* gaseous MnO(OH), name: hydroxooxomanganese: binary-encounter-Bethe (BEB) theory on Hartree-Fock orbitals with an ωB97M-V threshold (remark: not checked against measurements; its ionization threshold is unsure; Hartree-Fock's electronic state may differ from DFT's; spin-contaminated) total electron ionization cross section at 70 eV 5.98 Å², total electron ionization cross section at 100 eV 6.22 Å², total electron ionization cross section at 200 eV 5.56 Å², total electron ionization cross section at 500 eV 3.63 Å², total electron ionization cross section at 1000 eV 2.31 Å²